gas-phase reaction In(NH2)(NMe2)2 → In(NMe2)2 + NH2 by a collision-limit estimate on PBE0-D3(BJ) (remark: not checked against measurements) → upper bound on log10(k∞/s⁻¹) at 200 °C -12.7, upper bound on log10(k∞/s⁻¹) at 300 °C -7.4, upper bound on log10(k∞/s⁻¹) at 400 °C -3.7
one S-for-Al substitution 4.0 Å deep in Al<sub>3</sub>Ta(110) with Al termination by rev-vdW-DF2 → height of the sulfur atom over the uppermost atoms of the pristine surface -3.97 angstrom, off-center displacement of S 0.00 angstrom, shortest d(S–Ta) 2.48 angstrom, shortest d(S–Al) 2.91 angstrom, Bader charge on S -1.28 e, largest host-lattice atomic displacement u<sub>max</sub> 0.23 angstrom
CH<sub>3</sub>C(N)NC(CH<sub>2</sub>)CH<sub>2</sub>O* → CH<sub>3</sub>C(N)NC(CH<sub>2</sub>)CH<sub>2</sub>* + O* on Cu(111) by harmonic transition-state theory on r²SCAN+rVV10//rev-vdW-DF2 (remark: the same calculation in rev-vdW-DF2 missed its lab check on barriers) → log10 of the forward rate constant in s⁻¹ at 200 °C 2.5, log10 of the forward rate constant in s⁻¹ at 300 °C 4.2, log10 of the forward rate constant in s⁻¹ at 400 °C 5.5, log10(k<sub>rev</sub>/s⁻¹) at 300 °C, per site at unit coverages 5.2
a Si dangling bond (backed by two C and one N) near the interface of nitrided SiO2 on 4H-SiC(11-20), 0.6 Å into the 4H-SiC from interface 2, total charge 0, reaction: Si• + H2O → Si-OH + H by RPBE (remark: one path at one site in one model; the bonds that change differ from those named; an end point may not be fully relaxed; not checked against measurements) → saddle-point energy relative to the neutral dangling bond and H<sub>2</sub>O at infinite separation 1.26 eV, FS energy referenced to the separated reactants, neutral dangling bond and gas-phase H<sub>2</sub>O 0.79 eV
reaction H2* + Cl* → HCl* + H* on Al-terminated θ-CuAl2(001) precovered with 9.6 Cl per nm², periodic surface cell of 1.46 square nanometres by optB88-vdW//rev-vdW-DF2 (remark: the same calculation in rev-vdW-DF2 missed its lab check on clean surfaces' barriers; the layer has a lower arrangement that the search missed; the barrier may be too high, as the path starts above the reactants' lowest state; the surface itself rearranges; may include a further rebuilding of the surface) → transition-state energy relative to that on the clean surface, both referenced to the gas phase 0.37 eV
substitutional nitrogen impurity (N_O) in amorphous In-Ga-Zn-O of composition In:Ga:Zn = 5:1:3, oxygen site, original nearest neighbors: Zn 2.10 Å, In 2.10 Å, In 2.12 Å, In 2.33 Å by HSE06 (relaxed in HSE06) (remark: a learned potential made the glass; not checked against measurements, and a related check on crystals missed; one site in one model) → effective two-electron correlation energy (U_eff) -0.02 eV
freestanding AlN thin film with (10-10) orientation and 6 cation layers derived from the wurtzite structure (P63mc), relaxed in-plane lattice parameters, as-cut surface areas, clean surfaces by r²SCAN+rVV10 (remark: not checked against measurements; the k-mesh can miss a band edge) → ionisation energy (mean of both faces) 5.82 eV, mean electron affinity of the two faces 2.62 eV, calculated bandgap energy (counting any surface states) 3.20 eV
fcc Rh(111)/bcc Mo(110)/fcc Rh(111) trilayer with a spacer 7 atomic planes thick, written from the bottom layer up, lattice-matched with 6:5:6 surface cells, strains up to 3%, close-packed rows misoriented by 19° at the lower interface and 19° at the upper, upper lead a twin of the lower by r2SCAN (remark: an idealized interface) → interlayer distance between the lower Rh and Mo 2.24 angstrom, shortest Rh–Mo distance across the interface between the lower Rh and the Mo layer 2.42 angstrom
gas-phase reaction AlCl3(thf) → AlCl3 + THF, thf: tetrahydrofuran by PBE0-D3(BJ) (remark: this method missed its lab check) → enthalpy of bond dissociation at 298 K 150.0 kJ mol⁻¹, reaction entropy at 298 K and 1 bar 162 J/(mol K)
reaction Ir(acac)(CO)* → Ir(CO)* + acac* on Al/Ir-terminated IrAl(110), acac: acetylacetonate by RPBE//rev-vdW-DF2 (remark: the barrier may be far too high, as the path may not begin at the reactant's lowest pose) → forward barrier E<sub>a</sub>,fwd, referenced to the adsorbed reactant 0.28 eV
organosilicate glass (SiCOH) with one methyl group to each Si (modelled as Si22C22O33H66), reaction Si-O + HF → Si-F + H-O of one molecule with one Si-O bond, at one 1.63 Å bond picked for a low product, with the attacked Si bonded to 3 O and 1 C, and the leaving O to 2 Si at an angle of 135° to the bond, with the molecule beside it, before it reacts by r²SCAN+rVV10 (remark: the glass is a bond-switching model) → net charge on the attacked Si by Bader partitioning 3.14 e, Bader charge on the leaving O atom -1.62 e, net Bader charge on the reacting molecule's F -0.81 e, Bader charge on the transferred H atom 0.74 e
the gas-phase ligand exchange Ir(acac)(CO)2 + Al(CH3)2Cl → IrCl(CO)2 + Al(acac)(CH3)2, acac: acetylacetonate by r²SCAN-D4//ωB97X-D3(BJ) (remark: not checked against measurements) → singlet TS enthalpy at 298 K with respect to the isolated reactants (step 1 of 2) -45.6 kJ mol⁻¹
SiI<sub>2</sub>N(C(CH<sub>3</sub>)(NCH<sub>3</sub>))(CH<sub>3</sub>) adsorbate on the Ni-terminated δ-Ni<sub>2</sub>Si(100) slab (bulk lattice constants b < a < c) by RPBE//rev-vdW-DF2 (remark: the same calculation in rev-vdW-DF2 missed its lab check; some starts fell apart, so it may be short-lived) → formation energy relative to CH<sub>4</sub>(g), NH<sub>3</sub>(g), SiH<sub>4</sub>(g), HI(g) and H<sub>2</sub>(g) 2.86 eV
bare CoSi2(111), ending in a Si-Co-Si trilayer, surface Si atom (bonded to 3 Co, and to S of the adsorbate; 0.2 Å above the adsorbate-free surface's top heavy atom) beside adsorbed atomic S, coverage 0.91 per nm² by r²SCAN on r²SCAN+rVV10 geometries (remark: a bond of the surface opens) → ground-state QTAIM charge of Si 0.69 e, net Bader charge of the core-ionized silicon atom, core-hole charge included -0.05 e
the gas-phase dissociative ionization e⁻ + EtCpH → C6H7⁺ (SMILES [CH2]C1=CC=CC1) + CH3 + 2 e⁻, parent molecule: 1-ethylcyclopentadiene by r²SCAN-D4//ωB97X-D3(BJ) → 0 K thermochemical threshold energy 9.54 eV
[Hf(HO<sub>2</sub>)(O<sub>2</sub>)(OH)<sub>3</sub>(H<sub>2</sub>O)]²⁻(aq) + H<sub>2</sub>O<sub>2</sub>(aq) ⇌ [Hf(HO<sub>2</sub>)<sub>2</sub>(O<sub>2</sub>)(OH)<sub>2</sub>]²⁻(aq) + 2 H<sub>2</sub>O, ligand, in any protonation state: peroxide by PBE0-D3(BJ)/SMD//B3LYP-D4 with 12 explicit outer waters (remark: not checked against measurements, and ωB97M-V/SMD's mean absolute error on binding constants is 1.8 log units) → log K at 25 °C 3.9
amorphous form of In<sub>2</sub>O<sub>3</sub>, O atom (bonded to 3 In; to 4 In without the defect; 2.76 Å from the defect) at an O vacancy holding one H (charge +1; as H on metal; the missing O was bonded to 4 In; nearest metals In at 1.9 Å, In at 2.2 Å, In at 2.3 Å, In at 2.5 Å and In at 3.7 Å) by r2SCAN (remark: such values missed their lab check; a learned potential made the glass; the sign means little, as η is near 1) → ¹⁷O C_Q -3.71 MHz, quadrupolar asymmetry parameter η<sub>Q</sub> 1
amorphous Al2O3 with 7.2 OH per nm², reaction C6H4N3* + H2 → benzotriazole + H* at a full inhibitor layer of benzotriazole (bound by benzotriazole + OH* → C6H4N3* + H2O; 3.6 per nm²), 1.11 nm² cell, gas at 10 Pa by transition-state theory on rev-vdW-DF2//r²SCAN+rVV10 (remark: r2SCAN+rVV10 missed its lab check on layers' densities and losses; one patch of a glass that a learned potential made; other bonds change too; the slab has a lower form) → base-10 logarithm of the reverse rate coefficient in s⁻¹ at 250 °C 4.8, activation energy from the local Arrhenius slope for gaseous product desorption at 250 °C 1.17 eV, log10 of the first-order rate constant for desorption of the gaseous product in s⁻¹ at 250 °C 6.8, log10 of the reactive sticking coefficient at 250 °C -18.4
gaseous InH3(py), name: trihydrido(pyridine)indium by ωB97M-V without VV10//ωB97X-D3(BJ) → μ 6.41 D
clean Ru(0001) single-crystal surface, ordered monolayer of the phosphonic acid C8H19O3P (R-PO(OH)2 → RPO3H* + ½ H2, R = octyl), surface density 4.54 molecules per nm², 2 in each cell by rev-vdW-DF2 (remark: this kind of calculation missed its lab check; such changes were mostly too negative) → work function change upon coating -2.72 eV
Cl on O's site in amorphous Ga-Zn oxide (Ga:Zn = 1:5), at an O site originally bonded to Ga at 1.82 Å, Zn at 1.94 Å, Zn at 2.07 Å, Zn at 2.11 Å by HSE06 (remark: a learned potential made the glass; not checked against measurements; one site in one model; the ion has left its site, so it's more like an interstitial near a neutral vacancy) → (−1/+1) transition level below the conduction band 0.05 eV
an adlayer of atomic I on Al-terminated Al3Ti(110), 1.4 nm² cell by RPBE//rev-vdW-DF2 (remark: not checked against measurements) → adsorbate formation energy averaged over the layer, 0.7 nm⁻², with the chemical potential set by I2(g) -1.31 eV, adsorbate formation energy averaged over the layer, 2.1 nm⁻², with the chemical potential set by I2(g) -1.28 eV, adsorbate formation energy averaged over the layer, 2.9 nm⁻², with the chemical potential set by I2(g) -1.29 eV, adsorbate formation energy averaged over the layer, 3.6 nm⁻², with the chemical potential set by I2(g) -1.28 eV, adsorbate formation energy averaged over the layer, 4.3 nm⁻², with the chemical potential set by I2(g) -1.28 eV, adsorbate formation energy averaged over the layer, 5.0 nm⁻², with the chemical potential set by I2(g) -1.16 eV
aqueous-phase oxidation of SiH<sub>2</sub>(OH)-Ge(SiH<sub>3</sub>)<sub>3</sub> (a model cluster for SiGe) with H<sub>2</sub>O<sub>2</sub> at the Si-Ge bond, microsolvated by 3 additional H2O, c(etchant) = 1 mol/L, oxidation in multiple steps by ωB97M-V/SMD//B3LYP-D4 (remark: this method missed its lab check) → ΔE<sub>el</sub>(separated reactants → product complex) -479.6 kJ mol⁻¹
InGaZnO<sub>4</sub> (space group P2/m, no. 10), vacancy–H defect pair (V<sub>Ga</sub>–H<sub>i</sub>), Ga and Zn ordered in rows, charge -1, spin 1/2, about C1 symmetry, nucleus: O with 1 Ga at 1.89 Å and 1 Zn at 2.00 Å, with the most spin by DD-PBE0 on HSE06 geometries (remark: this charge is never the stable one) → ¹⁷O isotropic hyperfine coupling constant -44.7 MHz, anisotropic ¹⁷O hyperfine coupling constant b (A∥ = a + 2b) -121 MHz, ¹⁷O quadrupolar coupling constant C<sub>Q</sub> -13.2 MHz, integrated spin magnetization in the atom's Voronoi volume 0.799 electrons
the aqueous cleavage of the Si-F bond of Si(OSiH3)3-F (a cluster model of fluorinated SiO2) by NH3, 3 further explicit waters, etchant at 1 mol/L, associative path by ωB97M-V/SMD//B3LYP-D4 (remark: this method missed its lab check) → gas-phase electronic energy term in the Gibbs free energy barrier ΔG‡ at 25 °C 7.2 kJ mol⁻¹, solvation part of ΔG<sub>act</sub> (continuum model, T = 25 °C) -0.9 kJ mol⁻¹, zero-point correction to the Gibbs free energy barrier at 25 °C 17.0 kJ mol⁻¹, ΔH‡_thermal (25 °C, excl. ZPE) -6.5 kJ mol⁻¹, entropic contribution (−TΔS‡) to the Gibbs free energy of activation at 25 °C 72.1 kJ mol⁻¹
gaseous TiCl3(OMe), name: trichloro(methoxo)titanium by CCSD(T)//ωB97X-D3(BJ) (remark: not checked against measurements) → vertical ionization potential 11.26 eV, first adiabatic ionization energy 10.79 eV, vertical electron affinity EA_v 1.37 eV
gaseous GaEt, name: ethylgallium by ωB97X-D3(BJ) → Hirshfeld atomic charge of Ga 0.23 e, Hirshfeld fragment charge of C2H5 -0.23 e
the reaction Al(CH3)2Cl* + RhCl(PF3)2* → Al(CH3)2Cl2* + Rh(PF3)2* on Al/Rh-terminated RhAl(110) by harmonic transition-state theory on optB88-vdW//rev-vdW-DF2 (remark: the same calculation in rev-vdW-DF2 missed its lab check on barriers; only an estimate, as no saddle converged; further bonds break past the saddle) → log10(k<sub>f</sub>/s⁻¹) at 200 °C, per site at unit coverages -0.6, log10(k<sub>f</sub>/s⁻¹) at 300 °C, per site at unit coverages 1.8, log10(k<sub>f</sub>/s⁻¹) at 400 °C, per site at unit coverages 3.5, log10(k<sub>rev</sub>/s⁻¹) at 300 °C, per site at unit coverages -4.0
gas-phase conversion of TiF<sub>4</sub> to Ti(CH<sub>3</sub>O)F<sub>3</sub> via protonolysis by CH<sub>3</sub>OH with release of HF by transition-state theory with Eckart tunneling on PW6B95-D3(BJ)//ωB97X-D3(BJ) (remark: the same calculation in ωB97M-V missed its lab check on rates) → log10 of the high-pressure-limit rate constant (cm³ molecule⁻¹ s⁻¹) at 100 °C -16.5, log10 of the high-pressure-limit rate constant (cm³ molecule⁻¹ s⁻¹) at 200 °C -15.9, log10 of the high-pressure-limit rate constant (cm³ molecule⁻¹ s⁻¹) at 300 °C -15.5, log10 of the high-pressure-limit rate constant (cm³ molecule⁻¹ s⁻¹) at 400 °C -15.1
the reactant complex of the gas-phase oxidative addition Co(CH2CHCH2)(CO)2 + NH3 → CoH(CH2CHCH2)(NH2)(CO)2, singlet by ωB97X-D3(BJ) → entropy difference ΔS vs. free reactants (298 K, 1 bar) -140.2 J/(mol K), sum of Hirshfeld atomic charges Σq over the fragment from reactant 1 -0.22 e
BaSb<sub>3</sub> (space group C2/m, no. 12), r2SCAN-optimized geometry, lattice parameters a > b > c by PBEsol + Boltzmann transport with a constant relaxation time (remark: the same calculation in r2SCAN missed its lab check on Hall coefficients for a constant mean free path; without dispersion, so weakly bound layers or chains may lie too far apart; the mean Hall coefficient's sign depends on the scattering that is assumed; so anisotropic that a polycrystal's value can lie far from the mean) → direction-averaged initial slope dρ_H/dB of the ordinary Hall resistivity at 295 K (negative if electron-like) 7.38 ×10⁻¹⁰ m³/C
the reaction SiH2OC(CH3)(CHC(CH3)(O))* → SiHOC(CH3)(CHC(CH3)(O))* + H* on Ni/Si-terminated NiSi(111) by r²SCAN+rVV10//rev-vdW-DF2 (remark: the same calculation in rev-vdW-DF2 missed its lab check; the barrier may be too low, as DFT didn't follow the whole path) → forward barrier E<sub>a</sub>,fwd, referenced to the adsorbed reactant 0.53 eV